{"formula": "Ni2TlS2", "sg": "I4/mmm", "case": "(101) slab, 10.7 Å film", "xc": "r2SCAN", "remark": "doubtful: it includes the strain energy of another functional's geometry", "surface energy σ [J/m²]": 0.44}
{"formula": "TiPdSi2", "sg": "Pmn21", "case": "(100) surface, 5.9 Å film", "xc": "vdW-DF", "density of states within about 0.2 eV of the Fermi energy [states/eV per atom]": 0.683}
{"formula": "AgAlO2", "sg": "Pna21", "case": "(010) surface, 3.4 Å film", "xc": "r2SCAN", "surface energy σ [J/m²]": 1.47}
{"formula": "Ga5NP3As", "sg": "Imm2", "case": "(100) slab, 5.6 Å film", "xc": "r2SCAN", "surface energy σ [J/m²]": 0.92}
{"formula": "SrGa2H2", "sg": "P-3m1", "case": "Ba substituting for Sr, 1 in 8", "xc": "PBE", "ΔE_sub [eV]": -0.14}
{"formula": "Ga3P2As", "sg": "P3m1", "xc": "PET-OMat-S (machine-learned potential)", "formation energy [eV atom⁻¹]": -0.38}
{"formula": "rutile VO2", "case": "indium on the vanadium site (In_V), 1 in 8", "xc": "PBE", "density of states within about 0.4 eV of the Fermi energy [states/eV per atom]": 0.440, "spin polarization ratio near the Fermi energy [%]": 82.74, "net magnetic moment of the simulation cell (spin only) [μ_B]": 5.999, "maximum local spin moment [μ_B]": 1.080}
{"formula": "KNa2Nb3S9", "sg": "P3m1", "xc": "PBE", "cell volume per atom [Å3/atom]": 23.8}